DFT results

Formula	Method	Remark	Result
amorphous Si41B34Li25 oxide	r²SCAN	a learned potential made the glass	static dielectric constant 4.79
non-crystalline BaO/ZrO2-doped SiO2 (5 mol% BaO and 5 mol% ZrO2)	r2SCAN with HSE06's shift	a learned potential made the glass	computed Tauc gap 5.86 eV; refractive index at 633 nm 1.513
non-crystalline ZnO-MgO-GeO2 (25 mol% MgO and 8 mol% GeO2, balance ZnO)	r2SCAN with HSE06's shift	a learned potential made the glass	refractive index at 633 nm 1.937
non-crystalline SiO2-K2O-GeO2-P2O5 (18.3 mol% K2O, 7.3 mol% GeO2 and 3.7 mol% P2O5, balance SiO2)	r2SCAN with HSE06's shift	a learned potential made the glass	computed Tauc gap 5.83 eV; refractive index at 633 nm 1.491